Calculated properties

With HSE06, we obtain for a Cu substitutional on Pt (next to 2 Mo, 6 Ni and 4 Pt) in MoPt₆Ni₅ (Cmmm) (site fraction 1/18) (remark: doubtful: it includes the strain energy of another functional's geometry) a ΔE_sub of 0.32 eV. With r²SCAN, we obtain for a Te substitutional on P in NiAs-type AlP (site fraction 1/18) (remark: doubtful) a ΔE_sub of 0.59 eV. With PET-OMAD-S (machine-learned potential), we obtain for a Bi substitutional on Te in PbTe (Cmcm) (site fraction 1/16) a ΔE_sub of 1.04 eV. Calculations on an Au substitutional on Pt (next to 8 Pt and 4 Y) in YCrPt₆ (P4/mmm) (site fraction 1/24) with HSE06 (remark: doubtful: the cells may be in different spin or electronic states, so their differences needn't come from the stated change) yield a ΔE_sub of -0.16 eV. With HSE06, we obtain for an As substitutional on P (4-fold site) in BaCu₂P₂ (Cmme) (site fraction 1/12) a ΔE_sub of -0.18 eV. Calculations on a Cd substitutional on Zn (site 1 of 3) in Mg₂Zn₅O₇ (C2/m) (site fraction 1/15) with vdW-DF2 (remark: doubtful: it includes the strain energy of another functional's geometry) yield a ΔE_sub of 1.13 eV. Calculations on a Cr substitutional on Mn (3-fold site) in Mn₃ZnC₂ (P6₃/mmc) (site fraction 1/24) with r²SCAN yield a ΔE_sub of 0.04 eV. Calculations on a Sb substitutional on Sn (4-fold site) in Sn₂GeSi₃N₈ (R3m) (site fraction 1/4) with MACE-MPA-0 (machine-learned potential) yield a ΔE_sub of 2.15 eV. With r²SCAN+SOC, we obtain for a F substitutional on C in rock-salt ZrC (site fraction 1/16) a ΔE_sub of -3.71 eV. With r²SCAN+D4, we obtain for a Hg substitutional on In (next to 3 As and 1 P) in In₄GaP₂As₃ (C2) (site fraction 1/12) (remark: doubtful: it includes the strain energy of another functional's geometry) a ΔE_sub of 1.68 eV. Calculations on Ag substituting for In (site 2 of 3) in Cu2In3Ga (P-4m2) (1 in 12) with PBEsol (remark: doubtful) yield a ΔE_sub of 0.21 eV. With r²SCAN, we obtain for an As substitutional on P in Pd₅ZnP (P4/mmm) (site fraction 1/4) a ΔE_sub of 0.65 eV. Calculations on an As substitutional on P (6-fold site) in Ca₃Al₂P₄ (C2/c) (site fraction 1/16) with r²SCAN yield a ΔE_sub of 0.21 eV. Calculations on a Se substitutional on Bi in cubic K₃Bi (site fraction 1/8) with vdW-DF (remark: doubtful: it includes the strain energy of another functional's geometry) yield a ΔE_sub of -1.06 eV. Calculations on a S substitutional on N (site 3 of 7) in Y₂Sc₃In₂N₇ (R3m) (site fraction 1/21) with optB88-vdW (remark: doubtful: it includes the strain energy of another functional's geometry) yield a ΔE_sub of 0.73 eV. With r²SCAN+D3(BJ)-ATM+SOC, we obtain for an As substitutional on Te in Cd₂HgSeTe₂ (C2) (site fraction 1/8) (remark: doubtful: it includes the strain energy of another functional's geometry) a ΔE_sub of 1.19 eV. With r²SCAN, we obtain for a Cd substitutional on Ge (site 2 of 3) in IrGe₄ (P3₁21) (site fraction 1/24) a ΔE_sub of 0.77 eV. With r²SCAN+SOC, we obtain for Pb substituting for Sn (site 1 of 7) in Co2Sn13 (P-1) (1 in 26) (remark: doubtful: it includes the strain energy of another functional's geometry) a ΔE_sub of 0.19 eV. With PET-OMat-S (machine-learned potential), we obtain for Hf substituting for In in InBi (P4/nmm) (1 in 16) (remark: doubtful: it relaxed to a cell whose proportions differ from the given one's by over 8%) a ΔE_sub of 0.60 eV. Calculations on a Rh substitutional on Co in AuCoS₂ (P6₃/mmc) (site fraction 1/8) with r²SCAN+rVV10 yield a ΔE_sub of 0.01 eV. With r²SCAN+rVV10, we obtain for a Pb substitutional on In (6-fold site) in InSe (Pmmn) (site fraction 1/12) a ΔE_sub of 0.08 eV. Calculations on a Hg substitutional on Ga in HfCoNiGa (F4̄3m) (site fraction 1/8) with PET-OMat-S (machine-learned potential) yield a ΔE_sub of 1.43 eV. Calculations on a Sn substitutional on Ga in a sheet of GaSF (site fraction 1/12) with r²SCAN yield a ΔE_sub of 2.01 eV. Calculations on a Bi substitutional on Ta in Ta₂Co (I4/mcm) (site fraction 1/16) with PBEsol yield a ΔE_sub of 1.71 eV.